DFT results

Au-Ga-Sn compound Au₂GaSn₂ (space group No. 36), (110)-oriented surface, d_slab = 8.1 Å / vdW-DF-cx (remark: doubtful) / electron work function 4.12 eV
Mg-Zr-Co compound MgZrCo₂ (space group No. 225), (110)-oriented surface, d_slab = 6.5 Å / PBEsol / electron work function 4.15 eV
Sc₅Se₄Si (space group No. 87), (100)-oriented surface, d_slab = 4.3 Å / HSEsol (remark: doubtful) / electron work function 3.22 eV
Ti-Cu compound TiCu₂ (space group No. 194), (101̄0)-oriented surface, d_slab = 4.2 Å / HSE12 / electron work function 3.54 eV
Hg-Bi compound HgBi₂ (space group No. 164), (101̄0)-oriented surface, d_slab = 3.9 Å / rVV10 / electron work function 4.38 eV
Mg-La-Ag-In compound MgLaAgIn (space group No. 216), (110)-oriented surface, d_slab = 7.7 Å / HSE03+SOC / electron work function 3.51 eV
Mo-Ru compound Mo₃Ru₅ (space group No. 187), (112̄0)-oriented surface, d_slab = 6.8 Å / r2SCAN / electron work function 4.21 eV
In6TeS2Se3, Cl substituting for Se (site 1 of 3) in a sheet, 11.1% Cl / PBEsol (remark: doubtful) / electron work function 3.93 eV
V-Au compound VAu (space group No. 11), (100)-oriented surface, d_slab = 8.2 Å / HISS / electron work function 4.45 eV
titanium hafnium niobium oxide TiHf₂NbO₈ (space group No. 65), (100)-oriented surface, d_slab = 10.1 Å / r2SCAN / electron work function 5.00 eV
Sc4Ag2CuAl (space group R-3m), (11-20) surface, 4.7 Å film / PBEsol / electron work function 3.64 eV
Cu-In compound Cu₂In (space group No. 63), (001)-oriented surface, d_slab = 8.5 Å / HSE06 (remark: doubtful) / electron work function 4.37 eV
iron aluminum silicide Fe₄Al₃Si (space group No. 123), (110)-oriented surface, d_slab = 4.0 Å / r2SCAN (remark: doubtful) / electron work function 4.49 eV
Ba-Al compound Ba₂Al (space group No. 12), (010)-oriented surface, d_slab = 9.1 Å / PBEsol (remark: doubtful: a label or description may not fit the structure that was computed) / electron work function 2.29 eV
Cr2GaN (space group R3m), (11-20) surface, 5.7 Å film / PBEsol / electron work function 4.26 eV
Ti-Mo-Zn compound Ti₃Mo₂Zn, slab cut parallel to the (101) plane, t_film ≈ 9 Å, surface ∥ parent {310}_cubic, outermost Ti → Nb / HSE06 / electron work function 3.53 eV
zirconium nickel silicide ZrNiSi (space group No. 186), (112̄0)-oriented surface, d_slab = 4.0 Å / PBEsol / electron work function 4.15 eV
CaNiGa4 (space group Pmma), (001) surface, 13.6 Å film / PBEsol / electron work function 3.26 eV
tantalum molybdenum silicide Ta₃MoSi₂ (space group No. 42), (110)-oriented surface, d_slab = 6.5 Å / r²SCAN+SOC / electron work function 4.12 eV
strontium copper platinum germanide SrCuPtGe₂ (space group No. 119), (100)-oriented surface, d_slab = 8.6 Å / HISS / electron work function 3.86 eV
hafnium chromium silicide Hf₂CrSi₂ (space group No. 127), (100)-oriented surface, d_slab = 16.0 Å / PBEsol / electron work function 3.87 eV
Ni-Au-Cu compound NiAu₆Cu₅ (space group No. 71), (001)-oriented surface, d_slab = 11.9 Å / r2SCAN / electron work function 4.91 eV
GeS₅Sc₅, slab cut parallel to the (100) plane, ca. 11 Å thick, in the ordered crystal's own setting / r2SCAN / electron work function 3.62 eV
Zr6AlN (space group R-3), (11-20) surface, 12.6 Å film / r2SCAN / electron work function 3.56 eV
lanthanum nickel arsenide LaNiAs₂ (space group No. 129), (100)-oriented surface, d_slab = 7.9 Å / mBEEF / electron work function 3.73 eV
In-Cu-Sn compound In₂Cu₂Sn (space group No. 15), (001)-oriented surface, d_slab = 8.6 Å / HSEsol / electron work function 4.06 eV
tungsten mercury thallium fluoride WHg₂TlF₆ (space group No. 71), (010)-oriented surface, d_slab = 7.8 Å / OFR2 / electron work function 3.56 eV
Hf2SSe3, Sb substituting for Se (site 1 of 3) in a sheet, 1 in 18 / rev-vdW-DF2 / electron work function 5.84 eV
W-Co compound WCo (space group No. 166), (112̄0)-oriented surface, d_slab = 5.4 Å / r2SCAN / electron work function 4.23 eV
titanium nickel arsenide Ti₂NiAs (space group No. 11), (100)-oriented surface, d_slab = 9.3 Å / r2SCAN / electron work function 4.14 eV
zirconium nickel gallium antimonide Zr₂Ni₄GaSb (space group No. 164), (101̄0)-oriented surface, d_slab = 7.1 Å / mTASK / electron work function 3.02 eV
Sc2PAs (space group P63/mmc), (11-20) surface, 5.6 Å film / PBEsol / electron work function 4.24 eV